[r2SCAN+rVV10 with HSE06 band edges] F-43m ZnS(100) on Fm-3m CdO(100): valence band lineup (ZnS measured from CdO) = 0.618 eV, conduction band lineup (ZnS measured from CdO) = 3.14 eV
[r2SCAN+rVV10 with HSE06 band edges] Al(111) (Fm-3m) contact on Cs2PbCl6(111) (Fm-3m) (remark: this method failed a lab check: a barrier's change between two metals on one substrate): φ_Bn = -0.167 eV, φ_Bp = 2.59 eV
[r2SCAN] Ni2Si contact to InGaP2(110): energy per unit interface area = 1.23 J/m²
[r2SCAN+rVV10 with HSE06 band edges] Ag3AsS4(010) (Pmn2_1)/TlInSe2(100) (I4/mcm) heterojunction: valence band lineup (Ag3AsS4 measured from TlInSe2) = -0.277 eV, conduction band lineup (Ag3AsS4 measured from TlInSe2) = 0.363 eV